{"formula": "orthorhombic SrMn2SiGe", "sg": "Cmcm", "xc": "r2SCAN", "bulk elastic modulus [GPa]": 64}
{"formula": "hexagonal SrPt2Si", "sg": "P6222", "case": "(11-20) facet, thickness t = 7.2 Å", "xc": "PBEsol", "density of states N(E) averaged over approximately E_F ± 0.2 eV [states/eV per atom]": 0.514}
{"formula": "monoclinic Zr2S3Te", "sg": "C2/m", "case": "Sb_{S} defect (site 2 of 3), 1 out of 18", "xc": "mBEEF", "remark": "doubtful: it includes the strain energy of another functional's geometry", "substitutional energy [eV]": 3.0}
{"formula": "tetragonal Co5GeSi4", "sg": "P4/m", "xc": "BEEF-vdW", "remark": "doubtful: it includes the strain energy of another functional's geometry", "heat of formation [eV atom⁻¹]": -0.3}
{"formula": "Cd7S5Se2", "sg": "I-4m2", "case": "neutral S vacancy (site 2 of 3), 28-atom cell, from the pure elements", "xc": "HSE06", "defect formation enthalpy ΔH_f [eV]": 3.0}
{"formula": "monoclinic Al5GaTe6", "sg": "Cm", "xc": "HSE06+D3(BJ)", "heat of formation [eV atom⁻¹]": -0.4}
{"formula": "Ni4Au3In3", "sg": "P2/m", "xc": "PBEsol+DMFT", "largest long-lived d-shell local moment in the paramagnetic state [Bohr magnetons]": 0.104, "largest instantaneous d-electron local moment [Bohr magnetons]": 0.973, "quasi-particle mass in units of the bare band mass": 1.422}
{"formula": "tetragonal Rh8Sn", "sg": "I4/mmm", "xc": "r2SCAN", "heat of formation [eV atom⁻¹]": -0.1}
{"formula": "Pt2Al3", "case": "(11-20) film, about 8 Å thick, with Ge for the outermost Al", "xc": "HSE06", "computed bandgap [eV]": 0.0}
{"formula": "monoclinic Al2SeSTe", "sg": "Cc", "xc": "WC", "bulk elastic modulus [GPa]": 26}
{"formula": "orthorhombic ScHfAg", "sg": "Pnma", "xc": "r2SCAN", "computed bandgap [eV]": 0.0}
{"formula": "trigonal AuCu2InSn4", "sg": "P-3m1", "case": "(10-10) facet, thickness t = 11.3 Å", "xc": "PBEsol", "density of states N(E) averaged over approximately E_F ± 0.2 eV [states/eV per atom]": 0.354}
{"formula": "monoclinic In3Al2N4As", "sg": "Cm", "case": "B_{Al} defect (next to 1 N), 1 out of 6", "xc": "r2SCAN", "a-axis length [angstrom]": 6.059, "b [angstrom]": 3.499, "unit-cell edge length c [angstrom]": 14.47, "average distance from the impurity site to its closest neighbour [angstrom]": 1.535, "per-atom volume change ΔV/V_0 [%]": -2.927}
{"formula": "In4AlAs2Sb3", "sg": "Imm2", "xc": "r2SCAN", "cell volume per atom [Å³ per atom]": 31}
{"formula": "rhombohedral VRu3Te6", "sg": "R-3", "xc": "PBEsol", "Θ_D (elastic) [K]": 297.6}
{"formula": "Mo3S3Se2Te", "sg": "P3m1", "case": "neutral S vacancy (site 2 of 3), 36-atom cell", "xc": "r2SCAN+D3(BJ)", "remark": "doubtful", "net μ_spin per cell [Bohr magnetons]": 0.247, "largest on-site spin moment [Bohr magnetons]": 0.078}